We ran WC on GaSi2GeC3N (space group Pm) and found that its theoretical band gap is 2.33 eV. We ran DD-r2SCANH+SOC on As_N (site 2 of 8) in Ge3In2N8Zn3 (space group Pm, no. 6) (1 in 16) and found that its theoretical widest gap near the Fermi level is 1.304 eV and its theoretical gap between filled and empty levels is 1.304 eV. When the (0001) facet of Co4Fe (space group R-3m, no. 166) (4.0 Å film) is calculated with MEAM (force field), the surface energy is 2.12 J/m². When the (110) surface of Mg5In4Al (space group P4/mmm) (6.8 Å film) is calculated with DFT-LDA (remark: doubtful: it includes the strain energy of another functional's geometry), the surface energy is 0.71 J/m². We ran DFT (PBEsol) on the (100) facet of MoTa5 (space group C2/m, no. 12) (9.8 Å film) and found that its work function is 3.89 eV. We ran MACE-MPA-0 (machine-learned potential) on Bi_Ge (next to 5 Ge, 2 Mo and 3 W) in ordered W0.2Mo0.8Ge2 (space group Fmmm, no. 69) (1 in 30) and found that its substitution energy is 2.28 eV. When the (11-20) surface of Y2PtTe (space group R3m) (10.3 Å film) is calculated with r2SCAN meta-GGA, the surface energy is 1.06 J/m². We ran rVV10 on neutral V_Sc (site 3 of 3) in Sb6Sc5Zr (space group C2/m, no. 12) (48-atom cell) and found that its density of states within about 0.4 eV of the Fermi level is 0.286 states/eV per atom. When neutral V_C (next to 3 Nb and 3 Ti) in C5Nb2Ta2Ti (space group R3m, no. 160) (40-atom cell) is calculated with r2SCAN meta-GGA, the mean outward shift of the defect site's first shell of neighbours is 0.084 Å and the largest shift of a host atom is 0.093 Å. When Lu_Y (5-fold site) in Ir3Y5 (space group Cc, no. 9) (1 in 20) is calculated with r2SCAN meta-GGA, the lattice constant a is 12.67 Å, the lattice constant b is 10.99 Å, the lattice constant c is 6.259 Å, the mean distance from the doped site to its 5 nearest neighbours is 2.948 Å and the change in volume per atom is -0.388 %. When Cd_Si in C54-Si2Ti (3.12% Cd) is calculated with HSE06 hybrid DFT, the density of states within about 0.4 eV of the Fermi level is 0.308 states/eV per atom. We ran HSE06 hybrid DFT on Al3InN4 (space group Pm-3m) and found that its volume is 9.5 Å³ per atom.